[r²SCAN] non-crystalline In-Ga oxide of metal composition In:Ga = 1:5, O atom (neighbours Ga at 1.89 Å (which has 4 O), Ga at 1.95 Å (5 O), Ga at 2.13 Å (5 O), In at 2.64 Å (6 O); 1.8 Å from the defect) at an O vacancy (charge +2; the missing O was bonded to 3 Ga; nearest metals Ga at 1.9 Å, Ga at 1.9 Å, Ga at 2.0 Å, Ga at 3.5 Å and Ga at 3.6 Å) (remark: not checked against measurements; a learned potential made the glass; without the cell's charged background, about 0.2 eV higher per unit of positive charge; with the core hole its sign may differ): initial-state oxygen 1s core-electron binding energy minus its mean value in the film without defects = 0.66 eV, initial-state ΔBE(O 1s) vs. the same atom without the defect = 0.93 eV
[r²SCAN] non-crystalline Ga-Zn oxide of metal composition Ga:Zn = 1:2, O atom (bonded to 1 Ga and 2 Zn; 2.90 Å from the defect) at an O vacancy (charge 0; the missing O was bonded to 1 Ga and 2 Zn; nearest metals Zn at 1.3 Å, Ga at 1.6 Å, Zn at 1.7 Å, Zn at 3.4 Å and Ga at 3.5 Å) (remark: not checked against measurements; a learned potential made the glass; with the core hole its sign may differ): initial-state oxygen 1s core-electron binding energy minus its mean value in the film without defects = -0.70 eV, initial-state ΔBE(O 1s) vs. the same atom without the defect = -0.18 eV
[r²SCAN] non-crystalline In–Ga–Zn oxide with [In]:[Ga]:[Zn] = 1:3:6, O atom (bonded to 2 Ga and 1 Zn; 2.72 Å from the defect) at an O vacancy holding one H (charge -1; as H on metal; the missing O was bonded to 1 Ga and 3 Zn; nearest metals Ga at 1.8 Å, Zn at 2.0 Å, Zn at 2.0 Å, Zn at 2.6 Å and In at 3.3 Å) (remark: not checked against measurements; a learned potential made the glass; it may ionize in a larger cell; metals trap two of the electrons, and in HSE06 such forms are almost never as stable as charge +1; without the cell's charged background, about 0.2 eV higher per unit of positive charge; with the core hole its sign may differ): initial-state oxygen 1s core-electron binding energy minus its mean value in the film without defects = -0.10 eV, initial-state ΔBE(O 1s) vs. the same atom without the defect = 0.09 eV
[r²SCAN] non-crystalline In-Zn oxide of metal composition In:Zn = 5:1, O atom (neighbours In at 2.07 Å (which has 5 O), In at 2.07 Å (6 O), In at 2.26 Å (6 O), In at 2.48 Å (6 O); 2.74 Å from the defect) at an O vacancy (charge +2; the missing O was bonded to 1 In and 2 Zn; nearest metals In at 2.2 Å, Zn at 2.3 Å, Zn at 2.5 Å, In at 3.2 Å and In at 3.7 Å) (remark: not checked against measurements; a learned potential made the glass; without the cell's charged background, about 0.2 eV higher per unit of positive charge; with the core hole its sign may differ): initial-state oxygen 1s core-electron binding energy minus its mean value in the film without defects = 0.33 eV, initial-state ΔBE(O 1s) vs. the same atom without the defect = 0.47 eV